Au1 Ca1 Sc1 Te3 (P21/m) by DFT (PBEsol) → ΔE_f -1.07 eV atom⁻¹
Ag1 Ni2 Ti2 (P4/mbm) by hybrid DFT (HSE06) → density of states within about 0.4 eV of the Fermi energy 0.515 states/eV per atom
wurtzite MgSe (P63mc), I substituting for Se, 1 in 36 by SOGGA (remark: doubtful: it includes the strain energy of another functional's geometry) → ΔE_sub 1.88 eV
Cr2 N5 Zr3 (C2/m) by DFT (r2SCAN) → density of states within about 0.2 eV of the Fermi energy 0.342 states/eV per atom, spin polarization ratio near the Fermi energy 9.62 %, maximum atom-resolved spin moment 2.516 μ_B
S2 Se1 Te3 Zn6 (Cm) by GW (G0W0 from r²SCAN) → calculated bandgap energy 2.02 eV
H3 Nb1 Se6 Ta2 (Cm) by HSE06+D3 → Voigt–Reuss–Hill shear modulus 30.99 GPa, VRH Young's modulus 76.25 GPa, alloy formation enthalpy from the R3m parent compounds TaSe2H and NbSe2H -0.968 meV per atom, VRH Poisson's ratio 0.230
C2 Hf1 Si1 (Pmc21), (010) slab, 6.2 Å thick by DFT (PBEsol) → EA 3.58 eV
V7Ge (Pm-3), In substituting for Ge, 1 in 4 by MS0 → density of states within about 0.4 eV of the Fermi energy 1.067 states/eV per atom